Compound & Space group & System & Functional & Result & expt. \\
\hline
zinc-blende InSb & F-43m & - & PET-OMat-S (machine-learned potential) & aggregate compressional wave velocity V$_{P}$ 3.321 km s⁻¹; shear sound speed (polycrystalline) 1.745 km s⁻¹; elastic Debye temperature θ$_{D}$ 175.2 K & longitudinal speed of sound 3.59 km/s (293 K), transverse speed of sound 1.91 km/s (293 K), Debye temperature 200 K (calorimetric, limit at 0 K) \\
(100)-oriented Co1 Ni1 Si2 surface & Pmn2$_{1}$, no. 31 & d$_{slab}$ = 6.3 Å & PET-OMAD-S (machine-learned potential) & E$_{surf}$ 2.30 J/m^2 & - \\
Hf4ZrN5 & Immm & (010) surface, 6.8 Å film & DFT (PBE) & mean distance to the closest neighbouring atom 2.206 Å; geometric slab thickness excluding atomic radii 4.811 Å; minimum distance between any two atoms 2.138 Å & - \\
luzonite-type In$_{0.75}$Ga$_{0.25}$As & P$\bar{4}$3m, no. 215 & - & DFT (LDA) & cell length a 5.920 Å & - \\
ordered GaP$_{0.25}$As$_{0.5}$Sb$_{0.25}$ & Cm, no. 8 & - & DFT (PBE) & elastic Debye temperature θ$_{D}$ 317.8 K & - \\
Mo2 Si8 Ta1 W1 & Cmm2, no. 35 & - & DFT (PBEsol) & cell length a 4.546 Å; lattice parameter b 7.898 Å; lattice constant c 9.081 Å; ρ 7.960 g cm⁻³; mean distance to the closest neighbouring atom 2.608 Å; minimum distance between any two atoms 2.592 Å & - \\
PbGeO4 & Cmmm & (010) surface, 3.4 Å film & SevenNet-0 (machine-learned potential) & E$_{surf}$ 0.93 J/m^2 & - \\
ZrSe2 & - & sheet & hybrid DFT (HSE06) & theoretical bandgap energy 1.18 eV & - \\
ordered Ta$_{0.5}$Nb$_{0.5}$N & P31m, no. 157 & - & DFT (PBE) & density of states N(E) averaged over approximately E$_{F}$ ± 0.4 eV 0.122 states/eV per atom & - \\
(001)-oriented Hf2 Mg1 O5 surface & Cmcm, no. 63 & d$_{slab}$ = 5.2 Å & DFT (PBE) & theoretical bandgap energy 3.22 eV & - \\
Cl3 H1 Rb4 & P4/mmm, no. 123 & - & DFT (PBEsol) & atomic volume 33.4 Å³ per atom & - \\
S2 Se4 Sn3 & C2/m, no. 12 & nanosheet, thickness of 2 layers & r²SCAN+D3(BJ) & energy of cleavage 0.30 J/m^2 & - \\
CsNaCl2 & R-3m & (11-20) surface, 11.1 Å film & SCAN & conduction band minimum below the vacuum level 1.05 eV & - \\
PbSb2Te4 & R-3m & sheet, 1 layer & DFT (r2SCAN) & theoretical bandgap energy 1.02 eV & - \\
beta-BaZn$_{2}$P$_{2}$ & - & - & DFT (PBEsol) & density of states N(E) averaged over approximately E$_{F}$ ± 0.4 eV 0.069 states/eV per atom & - \\
Ni1 Ru1 & - & (101) slab, ~8 Å slab cut parallel to {111} of the cubic parent structure, with Ag occupying the outermost Ni sites & PBE+SOC & density of states N(E) averaged over approximately E$_{F}$ ± 0.2 eV 1.381 states/eV per atom & - \\